First-principles data

Nb2MgO6 (space group P-3, No. 147) / HSE06, on the structure from r2SCAN, of the electrons alone, at long wavelengths / refractive index in HSE06: 2.050 / birefringence in HSE06: 0.397